YMnB2 (space group #62), spin-restricted
functional: DFT (r2SCAN)
mass density: 5.96 g cm⁻³
crystal binding energy relative to isolated atoms: 5.30 eV atom⁻¹
density of states at the Fermi energy: 0.094 per eV per atom